Computed values

shorted FeCAP made of (001)-oriented Pca21 Hf0.5Zr0.5O2 and Mo(110) electrodes, 8 cation planes thick, ordered alloy, bcc Mo strained to fit the film, abrupt single-domain model, polarization counted from cubic fluorite, with 1/2 O removed and 1/2 F added for each outermost cation at its top interface
functional: LDA on r²SCAN+rVV10 geometries
remark: not checked against measurements; such voltages were far off in lab checks, mostly with the wrong sign
built-in voltage (top electron barrier minus bottom, at zero displacement field): 0.01 V

gaseous YCp2(SiH3), name: bis(cyclopentadienyl)(silyl)yttrium
functional: binary-encounter-Bethe (BEB) theory on Hartree-Fock orbitals with an ωB97M-V threshold
remark: not checked against measurements
total electron-impact ionization cross section at 8 eV: 0.106 Å²
total electron-impact ionization cross section at 10 eV: 1.35 Å²
total electron-impact ionization cross section at 12 eV: 3.52 Å²
total electron-impact ionization cross section at 15 eV: 6.99 Å²
total electron-impact ionization cross section at 20 eV: 13.4 Å²
total electron-impact ionization cross section at 30 eV: 22.3 Å²

amorphous In-Ga-Zn oxide (In:Ga:Zn = 1:4:1), 12 non-hydroxyl O atoms (those within 4 Å of the defect) at interstitial H (charge -1; as a hydroxyl; nearest metals Ga at 2.3 Å, Ga at 2.4 Å, Ga at 2.6 Å, Ga at 2.7 Å and Ga at 2.8 Å)
functional: DFT-r2SCAN
remark: not checked against measurements; a learned potential made the glass; metals trap two of the electrons, and in HSE06 such forms are almost never as stable as charge +1; includes a lasting rearrangement of the glass; without the cell's charged background, about 0.2 eV higher per unit of positive charge
mean initial-state O 1s binding-energy shift (relative to the same atoms without the defect): 0.01 eV

polar orthorhombic (Pca21) HfO2 with Gd on 12.5% of the cation sites and compensating vacancies on 3.12% of the O sites, (111) film at +2% biaxial strain, one quasi-random Hf28Gd4O62 cell, lowest unconstrained path found for polarization reversal in 32 formula units
functional: HSE06 on r²SCAN+rVV10 geometries
remark: not checked against measurements
switching barrier: 35.2 meV per formula unit